Calculated properties

Crystal, Symmetry, Case, Theory, Remark, "Q (V_C mechanism, equilibrium, Hf-rich, from the most stable site) [eV]", "Equilibrium activation energy Q for diffusion via C vacancies in the C-rich limit, measured from its lowest-energy site [eV]"
HfC, Fm-3m, "dissolved Si, rich limits set by the pure elements or spontaneous vacancies, ignoring other compounds", PBEsol on r²SCAN geometries, the same calculation in r2SCAN missed its lab check, 2.88, 4.10